When a (110) slab of MoWNbTa (about 9 Å thick, with cobalt in place of the outermost molybdenum) is calculated with hybrid DFT (HSE06), the workfunction is 4.39 eV.

We ran DFT-PBEsol on the (001) surface of HfCoSi (Pnma) (10.5 Å film) and found that its workfunction is 3.73 eV.

We ran vdW-DF3-opt1 on the (112̄0) facet of MgB (R3̄m) (6.2 Å thin film) and found that its workfunction is 4.21 eV.

We ran N12 on the (110) facet of Zn₄Cu₄Hf (I4/mmm) (11.9 Å thin film) and found that its workfunction is 4.08 eV.